formula, system, functional, remark, result
reaction Ir(CO)* → Ir* + CO* on Ir(111) precovered with 5.8 CO per nm², surface cell area 1.03 nm², harmonic transition-state theory on RPBE//rev-vdW-DF2, "may be too fast, as any rise to the separated fragments isn't counted", "200 °C forward rate constant, log10(k/s⁻¹) 0.4; 300 °C forward rate constant, log10(k/s⁻¹) 2.4; 400 °C forward rate constant, log10(k/s⁻¹) 3.9"
decomposition of surface-bound SiOH to surface-bound OH and silicon adatom on Mo(110), -, harmonic transition-state theory on rev-vdW-DF2, this method missed its lab check on barriers, "200 °C forward rate constant, log10(k/s⁻¹) 4.0; 300 °C forward rate constant, log10(k/s⁻¹) 5.4; 400 °C forward rate constant, log10(k/s⁻¹) 6.3; log10(k_rev/s⁻¹) at 300 °C, per site at unit coverages 3.8"
Ru(cyclo-C(CH2CH2)CHCHCHCH)* → Ru* + cyclo-C(CH2CH2)CHCHCHCH* on Ru(10-11), -, harmonic transition-state theory on r2SCAN+rVV10//rev-vdW-DF2, the same calculation in rev-vdW-DF2 missed its lab check on barriers; DFT didn't follow the whole path, "200 °C forward rate constant, log10(k/s⁻¹) -2.6; 300 °C forward rate constant, log10(k/s⁻¹) 0.0; 400 °C forward rate constant, log10(k/s⁻¹) 1.8; log10(k_rev/s⁻¹) at 300 °C, per site at unit coverages -2.0"
"MoSi2(10-11) surface reaction MoF2* → MoF* + F* (hexagonal crystal structure, Si-terminated slab)", -, harmonic transition-state theory on RPBE//rev-vdW-DF2, the saddle has no imaginary mode on a rigid slab; the surface itself rearranges; the saddle is mainly another motion than the bond's breaking, "200 °C forward rate constant, log10(k/s⁻¹) 8.6; 300 °C forward rate constant, log10(k/s⁻¹) 9.4; 400 °C forward rate constant, log10(k/s⁻¹) 9.9; log10(k_rev/s⁻¹) at 300 °C, per site at unit coverages 3.7"
reaction Ti(N(CH3)2)3(Cp)* → Ti(cyclo[CCHCHCHCH])(N(CH3)2)3* + H* on Si-terminated C54-TiSi2(111), -, harmonic transition-state theory on rev-vdW-DF2, "this method missed its lab check on barriers; the surface itself rearranges; no saddle, as the path falls straight to the products", "200 °C forward rate constant, log10(k/s⁻¹) 2.6; 300 °C forward rate constant, log10(k/s⁻¹) 4.2; 400 °C forward rate constant, log10(k/s⁻¹) 5.4; log10(k_rev/s⁻¹) at 300 °C, per site at unit coverages 3.9; reactive sticking coefficient at 300 °C (log10) -6.1"
the reaction Al(CH3CH(CH2)CH3)2* → Al(CH3CH(CH2)CH3)* + CH3CH(CH2)CH3* on Al/Rh-terminated RhAl(110), -, harmonic transition-state theory on rev-vdW-DF2, this method missed its lab check on barriers, "200 °C forward rate constant, log10(k/s⁻¹) 8.2; 300 °C forward rate constant, log10(k/s⁻¹) 9.0; 400 °C forward rate constant, log10(k/s⁻¹) 9.5; log10(k_rev/s⁻¹) at 300 °C, per site at unit coverages 9.1"
reaction TiCpCl3* + SiI3* → TiCpCl2* + SiClI3* on Si-terminated TiSi(210) (axes b < c < a), -, harmonic transition-state theory on r2SCAN+rVV10//rev-vdW-DF2, "the same calculation in rev-vdW-DF2 missed its lab check on barriers; an adsorbate has partly split; a lower path, on which other bonds change too, may exist; a much lower path may exist; further bonds break past the saddle", "log10 of the forward rate constant in s⁻¹ at 200 °C, per site at unit coverages 0.3; log10 of the forward rate constant in s⁻¹ at 300 °C, per site at unit coverages 2.3; log10 of the forward rate constant in s⁻¹ at 400 °C, per site at unit coverages 3.8; log10(k_rev/s⁻¹) at 300 °C, per site at unit coverages 2.8"
decomposition of surface-bound CCHCH2CCCH2CHC to surface-bound CCHCH2CCCHCHC and hydrogen adatom on Rh(211), -, harmonic transition-state theory on optB88-vdW//rev-vdW-DF2, the same calculation in rev-vdW-DF2 missed its lab check on barriers, "200 °C forward rate constant, log10(k/s⁻¹) 7.6; 300 °C forward rate constant, log10(k/s⁻¹) 8.6; 400 °C forward rate constant, log10(k/s⁻¹) 9.3; log10(k_rev/s⁻¹) at 300 °C, per site at unit coverages 3.4"
the reaction Al(N(CH3)2)(Me-amd)* → Al(N(CH3)2)* + Me-amd* on Al/Sc-terminated Al3Sc(111), "Me-amd: N,N'-dimethylacetamidinate", harmonic transition-state theory on RPBE//rev-vdW-DF2, DFT didn't follow the whole path, "200 °C forward rate constant, log10(k/s⁻¹) -2.5; 300 °C forward rate constant, log10(k/s⁻¹) -0.1; 400 °C forward rate constant, log10(k/s⁻¹) 1.5; log10(k_rev/s⁻¹) at 300 °C, per site at unit coverages 6.8"
transfer of one hydrogen atom from adsorbed MoO2(NH3)Cl2 to the Mo/N-terminated β-Mo2N(001) surface to leave adsorbed MoO2(NH2)Cl2, -, harmonic transition-state theory on r2SCAN+rVV10//rev-vdW-DF2, "the same calculation in rev-vdW-DF2 missed its lab check on barriers; only an estimate, as no saddle converged", "200 °C forward rate constant, log10(k/s⁻¹) -8.6; 300 °C forward rate constant, log10(k/s⁻¹) -4.8; 400 °C forward rate constant, log10(k/s⁻¹) -2.2; log10(k_rev/s⁻¹) at 300 °C, per site at unit coverages -3.0"
dissociation of adsorbed CHNH2 into adsorbed CHNH and an adsorbed H atom on Al-terminated γ-TiAl(110), -, harmonic transition-state theory on optB88-vdW//rev-vdW-DF2, the same calculation in rev-vdW-DF2 missed its lab check on barriers, "200 °C forward rate constant, log10(k/s⁻¹) 4.8; 300 °C forward rate constant, log10(k/s⁻¹) 6.2; 400 °C forward rate constant, log10(k/s⁻¹) 7.2; log10(k_rev/s⁻¹) at 300 °C, per site at unit coverages -1.0"
decomposition of H2O* to OH* and H* on the Sc/Si-terminated (010) surface of ScSi indexed with c < a < b, -, harmonic transition-state theory on optB88-vdW//rev-vdW-DF2, the same calculation in rev-vdW-DF2 missed its lab check on barriers, "200 °C forward rate constant, log10(k/s⁻¹) 8.9; 300 °C forward rate constant, log10(k/s⁻¹) 9.6; 400 °C forward rate constant, log10(k/s⁻¹) 10.0; log10(k_rev/s⁻¹) at 300 °C, per site at unit coverages -3.3; reactive sticking coefficient at 300 °C (log10) 0.0"